DFT results

When rhombohedral Al2As3Ga2P (R3m, no. 160) is calculated with SevenNet-0 (machine-learned potential), the lowest q = 0 optical phonon frequency ν_opt (minus sign if imaginary) is 56.52 cm^-1.
When ZrTiCl5F (I4mm) is calculated with vdW-DF-C09 (remark: not the ground state; doubtful: it includes the strain energy of another functional's geometry), the formation energy per atom is -2.08 eV per atom.
When trigonal BiInSr (P3m1, no. 156) is calculated with GGA-PBEsol, the formation energy per atom is -0.51 eV per atom.
We ran DD-PBE0 on thortveitite-type In2O7Si2 and found that its calculated direct band gap is 6.194 eV.
We ran TASK on rhombohedral Cd3Mg2S3Te2 (R3m, no. 160) and found that its calculated direct band gap is 1.565 eV.
When tetragonal Al2MoPt (P4/mmm, no. 123) is calculated with GGA-PBEsol, the compression modulus is 194 GPa.
We ran r²SCAN on triclinic Br2CsI4In2Y (P1, no. 1) (+2% axial strain in the [001] direction) and found that its average volume per atom is 46.9 Å³/atom.
When VRhSb (F-43m) (at 5 GPa) is calculated with r²SCAN, the calculated band-gap energy is 0.00 eV.
We ran r²SCAN on tetragonal Ga2GeZr (I4/mmm, no. 139) and found that its basal-plane ρλ is 10.97 10⁻¹⁶ Ω m² and its ρ0 × λ (∥ c) is 9.888 10⁻¹⁶ Ω m².
When tetragonal CuZn3 (I4/mmm, no. 139) is calculated with PET-MAD-S 1.6 (machine-learned potential), the lowest q = 0 optical phonon frequency ν_opt (minus sign if imaginary) is 133.1 cm^-1.
We ran r²SCAN on tetragonal CaFeO2 (P4/mmm, no. 123) and found that its lowest q = 0 optical phonon frequency ν_opt (minus sign if imaginary) is 196.7 cm^-1.
When hexagonal In4Sc3Si2 (P-62m, no. 189) is calculated with HSE, the calculated band-gap energy is 0.00 eV.